DFT results

- TiAg2Al3 (Pm): DFT-r2SCAN mean first-shell distance ⟨R⟩ for the Ag site 2.808 angstrom